Crystal	Space group	Case	measured	Theory	Remark	Result
ZrSiO4	R-3m	-	-	rigid-ion Morse (force field)	doubtful: the cell is unstable against strain in DFT	C11 318.9 GPa; C12 217.0 GPa; C13 259.7 GPa; C33 441.7 GPa; C44 251.3 GPa
WCu	Pm-3m	-	-	PBEsol	-	density 15.17 g/cm3; mean NN distance 2.601 angstrom; cell length a 3.003 angstrom; avg. NN distance at the Cu site (8 neighbors) 2.601 angstrom
Cu2O	Pn-3m	+2.4% biaxial strain in the (001) plane, other dimensions held	unstrained Cu2O (Pn-3m): band gap = 2.17 eV (300 K, direct)	WC	-	calculated minimum direct band gap 0.377 eV
YScGa2O6	R3	on the lattice of YScAl2O6	-	LDA	-	CBM effective mass 0.42 m₀